First-principles data

Q: What does HSE06 give for ordered AlP₀.₇₅As₀.₂₅ in P-4m2 (-1.6% uniaxial strain parallel to [100])?
A: The calculated band gap is 1.93 eV.

Q: What does r2SCAN+D3(BJ) give for RbTaOI₃Br in P1?
A: The density is 5.435 g/cm³, the mean distance to the nearest neighbour is 2.561 Å, the lattice constant a is 3.976 Å, the lattice constant b is 7.435 Å, the lattice constant c is 8.392 Å and the mean distance from Br to its nearest neighbour is 2.553 Å.

Task: estimate the PBEsol result for PbB₂Se₂S₂ in C2.
Answer: static dielectric constant 27.2

Task: estimate the PBEsol result for Be₆ZnS₂Se₅ in R3m.
Answer: volume 16.8 Å³ per atom

Q: What does HSE06 give for RhCu₂ in Immm (remark: doubtful: it includes the strain energy of another functional's geometry)?
A: The formation energy is 0.11 eV per atom.

Q: What does r2SCAN give for Hf₂AuC in R3m?
A: The volume is 16.4 Å³ per atom.

Q: What does mBEEF give for V₃Ru in Cmcm (in the Ti₃Ru lattice)?
A: The density of states within about 0.2 eV of the Fermi level is 0.697 states/eV per atom.

Q: What does PET-OMat-S+D3(BJ) (machine-learned potential) give for Sc₆InYN₈ in R3m?
A: The volume is 11.8 Å³ per atom.

Task: estimate the PBEsol+D3(BJ) result for orthorhombic SiSe₂ (under an applied pressure of 2 GPa).
Answer: calculated band gap 1.33 eV
Measurements on SiSe2 (phase not stated) at ambient pressure find a band gap of 2.4 eV.

Task: estimate the r2SCAN result for Ga₄NP₂As in I-42m (under +5.4% shear between [110] and [001]).
Answer: lowest optical phonon at the zone centre (negative if imaginary) 107.8 cm⁻¹

Task: estimate the mBJ result for NaCa₂SbO in P4/mmm.
Answer: electron effective mass 0.25 electron masses

Task: estimate the PBEsol result for InGa₂BAs₄ in Pm.
Answer: bulk modulus 73 GPa

Q: What does OFR2 give for ordered Ba₀.₅Sr₀.₅SnS₂ in P2/m?
A: The calculated band gap is 1.19 eV.

Q: What does SevenNet-l3i5+D3(BJ) (machine-learned potential) give for Ga₂NAs in P-4m2 (in the Ga₂NP lattice)?
A: The lowest optical phonon at the zone centre (negative if imaginary) is 58.37 cm⁻¹.

Q: What does r2SCAN+D3(BJ) give for Zr₂Ga in P6₃/mmc?
A: The density of states within about 0.2 eV of the Fermi level is 0.871 states/eV per atom, the Drude plasma energy (mean over directions) is 4.197 eV, the Drude plasma energy (in the basal plane) is 3.373 eV, the Drude plasma energy (along c) is 5.485 eV, the resistivity times mean free path, ρλ (mean over directions) is 11.41 10⁻¹⁶ Ω m² and the resistivity times mean free path, ρλ (in the basal plane) is 16.92 10⁻¹⁶ Ω m².

Q: What does r2SCAN+D3(BJ) give for Ba₂Ca₂O₂SeTe in P3m1?
A: The volume is 28.8 Å³ per atom.

Q: What does optB88-vdW give for ZrAuIn₂ in P4/mmm?
A: The lowest optical phonon at the zone centre (negative if imaginary) is 53.72 cm⁻¹.

Q: What does HSE06 give for LaPdGe2Si in I4mm (+2% biaxial strain in the (100) plane, other dimensions held)?
A: The lowest optical phonon at the zone centre (negative if imaginary) is 84.53 cm⁻¹.

Task: estimate the PBEsol+DMFT result for Z phase (NbCrN) (-1% uniaxial strain parallel to [001]).
Answer: largest lasting moment of a d shell in the paramagnet 0.094 μB, largest instantaneous moment of a d shell 1.912 μB and mass enhancement of the quasiparticles 1.216

Task: estimate the r2SCAN result for ZnIn2S2TeSe in P1.
Answer: formation energy -0.72 eV per atom

Q: What does LDA give for V₂Se in P4/nmm (in the Ta₂Se lattice)?
A: The density of states within about 0.2 eV of the Fermi level is 0.883 states/eV per atom.

Task: estimate the PBEsol result for ordered Rb₀.₅K₀.₅LiSe in P4mm.
Answer: elastic Debye temperature 240.1 K

Q: What does r2SCAN+D3(BJ) give for Mg2HgZnTe4 in Pmm2 (+1.6% biaxial strain in the (100) plane, other dimensions held)?
A: The static dielectric constant is 11.2.

Q: What does PBEsol give for MoN in P6₃/mmc (-0.75% uniaxial strain parallel to [0001])?
A: The phonon-limited resistivity at 300 K is 14.9 μΩ cm.